Simulation summary

Calculations on wurtzite-phase AlN in which arsenic occupies 2.08% of the anion positions (Al48N47As supercell, cell shape and volume relaxed to zero stress) with DFT (PBEsol) (remark: the same calculation in r2SCAN+rVV10 missed its lab check) yield an ε_xx^∞ (x ⊥ c) of 4.69 and an electronic dielectric constant along [0001] of 4.94.
With r2SCAN+rVV10, we obtain for (Li, Ga)-codoped w-ZnO with Li on 16.7% and Ga on 16.7% of cation sites (zero stress, one Zn32Li8Ga8O48 special quasirandom structure (SQS)) (remark: this method missed its lab check) an ε_xx^∞ (x ⊥ c) of 4.00 and an electronic dielectric constant along [0001] of 4.09.
Calculations on wurtzite-phase GaN in which arsenic occupies 4.17% of the anion positions (Ga48N46As2 supercell, cell shape and volume relaxed to zero stress) with DFT (PBEsol) (remark: the same calculation in r2SCAN+rVV10 missed its lab check) yield an ε_xx^∞ (x ⊥ c) of 6.23 and an electronic dielectric constant along [0001] of 6.55.
Calculations on (Ca, Hf)-codoped w-Al0.67Sc0.33N with Ca on 4.17% and Hf on 4.17% of cation sites (zero stress, one Al28Sc16Hf2Ca2N48 special quasirandom structure (SQS)) with HSE06 hybrid DFT (remark: the same calculation in r2SCAN+rVV10 missed its lab check) yield an ε_xx^∞ (x ⊥ c) of 4.86 and an electronic dielectric constant along [0001] of 5.10.